1. Bi2In2Sb2Te9 in Cm: r²SCAN (remark: doubtful: it includes the strain energy of another functional's geometry) formation energy from the elements -0.25 eV/atom
2. 6H-BaFeO3 in P63/mmc: vdW-DF-C09 (remark: doubtful: it includes the strain energy of another functional's geometry) formation energy from the elements -2.38 eV/atom
3. tetragonal RuCu4Ni4 in I4/mmm: rev-vdW-DF2 (remark: doubtful: it includes the strain energy of another functional's geometry) formation energy from the elements 0.14 eV/atom
4. ZrTiSnS6 in R3, sheet, 1 layer: r2SCAN+D3(BJ) (remark: doubtful) formation energy from the elements -1.20 eV/atom